Calculated properties

DD-RSH-CAM predicts that Se on the Zn site in ordered ZnSe0.5S0.5 (space group R3m, #160) (site 3a: 0 0 0) (remark: further charges may be stable) has a (2+/1+) double donor level above the valence band of 0.55 eV, a (2+/1+) double donor level below the conduction band of 2.69 eV, a (1+/0) donor level above the valence band of 0.99 eV, a (1+/0) donor level below the conduction band of 2.25 eV, a (0/2−) transition level above the valence band of 2.21 eV and a (0/2−) transition level below the conduction band of 1.03 eV.
DFT-r2SCAN gives Cl on O's site next to Hf on Ga's site in β-Ga2O3 (space group C2/m) (remark: the host may rearrange around Cl_O–Hf_Ga(0); at or just beyond a band edge in HSE06) a (2+/0) transition level above the valence band of 3.52 eV.
DFT-HSE06 gives a S atom occupying an O lattice site paired with Li at an interstitial site in monoclinic hafnium dioxide (remark: some electrons of S_O–Li_i(0) may be the host's own; some electrons of S_O–Li_i(-1) may be the host's own; a level of S_O–Li_i may be missing) a (0/1−) acceptor level above the valence band of 5.26 eV and a (0/1−) acceptor level below the conduction band of 0.42 eV.
DFT-HSE06 predicts that an I atom occupying a Te lattice site in TiGeTe6 (space group C2/m, #12) (4i Wyckoff site with reduced coordinates (0.35, 0, 0.98)) has a (1+/0) donor level above the valence band of 0.56 eV and a (1+/0) donor level below the conduction band of 0.00 eV.